| formula | space group | theory | remark | result | expt. |
|---|---|---|---|---|---|
| LiGaGe2Si5As2 | No. 156 | DFT-HSE06 | - | theoretical least direct gap 0.11 eV | - |
| HgZn4Te5 | No. 160 | HSE06+D3 | - | theoretical least direct gap 1.46 eV; density 6.36 g/cm³; energy above competing phases 12 meV/atom | - |
| Na2In2Mo9Se11 | No. 15 | DFT-HSE06 | - | theoretical least direct gap 1.34 eV; density 6.12 g/cm³; energy above competing phases 7 meV/atom | - |
| TlHoSe2 | No. 166 | DFT-HSE06 | 4f levels left out | theoretical least direct gap 2.52 eV; theoretical band gap with spin-orbit coupling 1.57 eV | - |
| RuP4 | No. 14 | DFT-HSE06 | - | theoretical least direct gap 2.08 eV | RuP4 (r, CdP4 type, P21/c): band gap = 0.38 eV (powder, 300 to 500 K, thermal gap, twice the resistivity activation energy, resistivity vs temperature) |
| GaAl2P3 | No. 38 | DFT-HSE06 | - | theoretical least direct gap 2.36 eV | - |
| Li2MgSc4Ge2Si6O24 | No. 2 | DFT-HSE06 | - | theoretical least direct gap 6.33 eV | - |
| PtP2S6 | No. 5 | DFT-HSE06 | - | theoretical least direct gap 2.13 eV | - |
| CuAlSi2P4 | No. 7 | DFT-HSE06 | - | theoretical least direct gap 1.95 eV; density 3.03 g/cm³; energy above competing phases 9 meV/atom | - |
| AgNbMo2Te6 | P63/mcm | DFT-HSE06 | - | theoretical least direct gap 0.94 eV | - |
| Rb4HgGa12Sb6P4 | No. 217 | DFT-HSE06 | - | theoretical least direct gap 1.24 eV | - |
| K2BeGeS4 | No. 5 | DFT-HSE06 | - | theoretical least direct gap 4.02 eV | - |
| La3In5O12 | No. 230 | DFT-HSE06 | - | theoretical least direct gap 3.71 eV; density 6.61 g/cm³; energy above competing phases 27 meV/atom | - |
| chalcopyrite CdSnAs2 | - | HSE06+D3 | - | theoretical least direct gap 0.43 eV; density 5.83 g/cm³; energy above competing phases -29 meV/atom | band gap = 0.26 eV (chalcopyrite, 0 K), density = 5.72 g/cm³ (chalcopyrite) |
| Li4Al2Ti5Nb4O25 | P1 | HSEsol | - | theoretical least direct gap 4.06 eV; density 4.02 g/cm³; energy above competing phases 84 meV/atom | - |
| Mg3Al4C4S | R-3m | DFT-HSE06 | - | theoretical least direct gap 3.70 eV | - |
| Zn2SnSiN4 | No. 7 | DFT-HSE06 | - | theoretical least direct gap 2.98 eV | - |
| Li2Ti3Pd2AuInAl2 | No. 44 | B3LYP | - | theoretical least direct gap 1.38 eV; theoretical band gap with spin-orbit coupling 1.39 eV; density 6.78 g/cm³; energy above competing phases 18 meV/atom | - |
| SrTiSiO5 | No. 15 | HSE06+D3 | - | theoretical least direct gap 4.77 eV; theoretical band gap with spin-orbit coupling 4.67 eV; density 4.28 g/cm³; energy above competing phases -1 meV/atom | - |
| CsRbBi2 | No. 19 | DFT-HSE06 | - | theoretical least direct gap 0.76 eV; theoretical band gap with spin-orbit coupling 0.49 eV | - |
| Bi3NbO7 | No. 20 | r2SCANh | - | theoretical least direct gap 3.10 eV; density 8.50 g/cm³ | - |
| YTaNb2O6 | No. 20 | DFT-HSE06 | - | theoretical least direct gap 2.27 eV; theoretical band gap with spin-orbit coupling 2.18 eV | - |
| CsNbTe2 | No. 194 | DFT-HSE06 | - | theoretical least direct gap 1.01 eV | - |
| SnSeS | No. 164 | DFT-HSE06 | - | theoretical least direct gap 1.73 eV | - |